Calculated properties

1. SrMg₆Au₄ intermetallic (P6̄m2, No. 187), neutral O interstitial (Oᵢ), 33-atom supercell, elemental reference states: WC (remark: doubtful: it includes the strain energy of another functional's geometry) formation energy -3.4 eV
2. ordered Sn₀.₅Ge₀.₅Se₀.₅Te₀.₅ (P3m1, No. 156), neutral interstitial Ge (Geᵢ), 48-atom supercell, elemental reference states: TPSS (remark: doubtful: it includes the strain energy of another functional's geometry) formation energy 2.3 eV
3. ordered Hg₀.₅Zn₀.₅Se (P4̄m2, No. 115), neutral O interstitial (Oᵢ), 32-atom supercell, elemental reference states: HSE06 formation energy 0.2 eV
4. Sr₂MgAg₃Bi₄ intermetallic (P4̄m2, No. 115), neutral Ag monovacancy (V_{Ag}) (4-fold site), 30-atom supercell, elemental reference states: PBEsol formation energy -0.1 eV
5. Hf4ZrSe5Te5 (P3m1), neutral Hf vacancy (site 2 of 4), 45-atom cell, from the pure elements: HSE06+D3(BJ) (remark: doubtful: it includes the strain energy of another functional's geometry) formation energy 5.6 eV
6. Ga₃Al₃N₅P (Cm, No. 8), neutral interstitial Al (Alᵢ), 36-atom supercell, elemental reference states: HSE06 (remark: doubtful: it includes the strain energy of another functional's geometry) formation energy 4.9 eV
7. Y₈CuTe₄Se₃ (R3̄m, No. 166), neutral Te monovacancy (V_{Te}) (site 2 of 2), 32-atom supercell, elemental reference states: MACE-MPA-0 (machine-learned potential) formation energy 3.6 eV
8. double perovskite Cs₂NaSbCl₆, neutral O interstitial (Oᵢ), 30-atom supercell, elemental reference states: MACE-MPA-0+D3(BJ) (machine-learned potential) formation energy 0.5 eV
9. yttrium aluminum germanide YAlGe (I4/mmm, No. 139), neutral Y monovacancy (V_{Y}), 30-atom supercell, elemental reference states: r2SCAN (remark: doubtful) formation energy 3.0 eV
10. SrCu4As2 (P42/mnm), neutral As interstitial, 28-atom cell, from the pure elements: r²SCAN+SOC (remark: doubtful: it includes the strain energy of another functional's geometry) formation energy 2.1 eV
11. Mn2Ga2Ge (P-3m1), neutral Ge-on-Mn antisite, 30-atom cell, from the pure elements: r2SCAN formation energy 1.1 eV
12. ordered Cd₀.₅Hg₀.₅S₀.₂₅Se₀.₇₅ (R3m, No. 160), neutral Se monovacancy (V_{Se}) (next to 1 Cd and 3 Hg), 32-atom supercell, elemental reference states: PBEsol formation energy 2.1 eV